[r2SCAN] NaLiTa2Se4 (P-3m1): mean electron effective mass = 0.55 m_e
[r²SCAN+rVV10] AlSrLiSb2 (No. 156): mean electron effective mass = 0.11 m_e
[r²SCAN+U] CeAcB2O6 (No. 15): mean electron effective mass = 19.00 m_e
[r²SCAN+U] Cr2LiF6 (No. 7): mean electron effective mass = 12.00 m_e
[r²SCAN+rVV10] NaAcCl4 (I41/amd): mean electron effective mass = 1.00 m_e
[r2SCAN] ScTeO3F (No. 52): mean electron effective mass = 1.30 m_e
[r²SCAN+rVV10] PaScBa2S6 (No. 14): mean electron effective mass = 20.00 m_e
[r2SCAN] Cd4SeF6 (No. 166): mean electron effective mass = 0.24 m_e
[r²SCAN+rVV10] Rb3CeAc2Te6 (C2/m): mean electron effective mass = 30.00 m_e
[r²SCAN+rVV10] C15H13ClN2O2S (P-1): mean electron effective mass = 7.10 m_e
[r2SCAN] PtFrIO6 (No. 149): mean electron effective mass = 1.80 m_e
[r²SCAN+rVV10] C12H7BrCl2O3S (P-1): mean electron effective mass = 11.00 m_e
[r2SCAN] ordered Sr0.25Ca0.75F2 (No. 221): mean electron effective mass = 0.59 m_e
[r2SCAN] La2CaH8 (No. 71): mean electron effective mass = 0.86 m_e
[r2SCAN] ZnLa2S4 (No. 11): mean electron effective mass = 0.48 m_e
[r2SCAN] KMgCoH6 (P312): mean electron effective mass = 1.50 m_e
[r2SCAN] La2CN3Br (No. 65): mean electron effective mass = 0.97 m_e
[r²SCAN+rVV10] C8H12CuN6O4 (No. 2): mean electron effective mass = 27.00 m_e
[r2SCAN] Mg2TaNi3Sb3 (Cc): mean electron effective mass = 0.91 m_e
[r²SCAN+rVV10] TaCu2RbSe4 (No. 40): mean electron effective mass = 1.90 m_e
[r2SCAN] Cs4IrO4 (C2/m): mean electron effective mass = 5.00 m_e
[r2SCAN] low-temperature lawsonite CaAl2Si2O7(OH)2·H2O (No. 33): mean electron effective mass = 0.47 m_e
[r2SCAN] CaRuF6 (R-3): mean electron effective mass = 18.00 m_e
[r2SCAN] K3SmP2O8 (No. 11): mean electron effective mass = 0.88 m_e